Simulation summary

compound	symmetry	functional	Co–N nearest-neighbor distance [angstrom]	Co–As nearest-neighbor distance [angstrom]	La–N nearest-neighbor distance [angstrom]
LaCo2AsN	Cmcm	r2SCAN	1.89	2.40	2.61